First-principles data

formula, space group, functional, result
monoclinic Y2O3, -, derived from the RPA on formation and cohesion (on PBEsol's orbitals), formation energy per O atom by the RPA -6.40 eV
Hf2NiAs2, P63/mmc, r²SCAN, volume 17 Å³ per atom